Calculations on Ca2Ti3O8 [C2/m] with HSE06, on the structure from r2SCAN, of the electrons alone, at long wavelengths yield a birefringence Δn calculated with HSE06 of 0.275 and a HSE06 refractive index of 2.017. With HSE06, on the structure from r2SCAN, of the electrons alone, at long wavelengths, we obtain for TiSnO4 [Pnc2] a birefringence Δn calculated with HSE06 of 0.105 and a HSE06 refractive index of 2.167. Calculations on GdAlNb2O6 [C2/m] with HSE06, on the structure from r2SCAN, of the electrons alone, at long wavelengths yield a birefringence Δn calculated with HSE06 of 0.785 and a HSE06 refractive index of 2.519. With HSE06, on the structure from r2SCAN, of the electrons alone, at long wavelengths, we obtain for CdTiO3 [Pnma] a birefringence Δn calculated with HSE06 of 0.018 and a HSE06 refractive index of 2.390.